DFT results

[r2SCAN] Lu5Pd2Bi in I4/mcm: crystallographic density Dx = 11.08 g cm⁻³, E_hull (compound itself excluded from the hull) = -4 meV/atom, cohesion energy = 4.74 eV/atom, density of states at the Fermi level = 0.51 per eV per atom
[PBE] MgCd in Pmma: crystallographic density Dx = 5.25 g cm⁻³, E_hull (compound itself excluded from the hull) = -29 meV/atom, cohesion energy = 1.23 eV/atom, density of states at the Fermi level = 0.32 per eV per atom
[r2SCAN] orthorhombic O5Ra2Sc2 in Ima2, no. 46: crystallographic density Dx = 6.76 g cm⁻³, E_hull (compound itself excluded from the hull) = 42 meV/atom, cohesion energy = 6.08 eV/atom
[r2SCAN] monoclinic K4SbTe11Zr6 in Pm, no. 6: crystallographic density Dx = 4.91 g cm⁻³, cohesion energy = 4.09 eV/atom, density of states at the Fermi level = 0.383 per eV per atom
[r²SCAN+rVV10] MnClF in P4/mmm: crystallographic density Dx = 3.42 g cm⁻³, cohesion energy = 4.10 eV/atom
[PBE] tetragonal AsBaMg in P4/nmm, no. 129: crystallographic density Dx = 3.96 g cm⁻³, cohesion energy = 2.89 eV/atom, density of states at the Fermi level = 0.62 per eV per atom
[r2SCAN] SrPtBe in P63/mmc: crystallographic density Dx = 7.70 g cm⁻³, E_hull (compound itself excluded from the hull) = 60 meV/atom, cohesion energy = 4.42 eV/atom, density of states at the Fermi level = 0.34 per eV per atom
[r²SCAN+rVV10] tetragonal ordered Ga0.5Al0.5I2 in I-4, no. 82: crystallographic density Dx = 4.07 g cm⁻³, E_hull (compound itself excluded from the hull) = 55 meV/atom, cohesion energy = 2.66 eV/atom